DFT results

Formula & Space group & System & Method & Result & measured \\
\hline
Rb2NaTa3Se9 & P-3m1, No. 164 & - & TM & density of states within about 0.4 eV of the Fermi energy 0.370 states/eV per atom & - \\
Hg3ZnS2Te2 & P3m1 & - & Stillinger-Weber (force field) & V/N 27.8 Å^3/atom & - \\
TiNi4Au & F-43m, No. 216 & external pressure of 10 GPa & MACE-MPA-0 (machine-learned potential) & V/N 12.2 Å^3/atom & - \\
RhPdNi2Ge2 & P4mm & - & r²SCAN & a-axis length 3.560 Å; lattice parameter c 6.240 Å; ρ 9.908 g cm⁻³; average nearest-neighbour interatomic distance 2.392 Å; shortest center-to-vertex distance in the Ge coordination polyhedron 2.366 Å; distance from Ge to its farthest first-shell neighbor 2.608 Å & - \\
Si2Te & Cmcm, No. 63 & - & LDA & V/N 24.5 Å^3/atom & - \\
MnFe11Ir4 & Pm-3m, No. 221 & ε_biax = +0.8% in the (001) plane & PBEsol & net magnetic moment μ 2.13 Bohr magnetons per atom & - \\
Cs2LiNF6 & Fm-3m & at 9 GPa & GLLB-SC & conduction-band effective mass 2.25 m0 & - \\
gamma-Fe & - & -1.5% axial strain in the [110] direction & MS-B86bl & density of states within about 0.2 eV of the Fermi energy 0.906 states/eV per atom; average Fermi velocity 4.126 10⁵ m/s; spin polarization near EF -52.44 %; max. atomic spin moment ms 2.650 μB; strain energy -32.48 meV per atom; uniaxial stress (+ tensile, − compressive) 9.332 GPa & unstrained Fe (γ, Fm-3m): ordered moment = 0.7 μB (for Fe, neutron diffraction) \\